Within r2SCAN, cubic Cu7ScO12 in #204 (+3% (110) biaxial strain) (remark: doubtful) is found to have a strain energy of 14.89 meV/atom.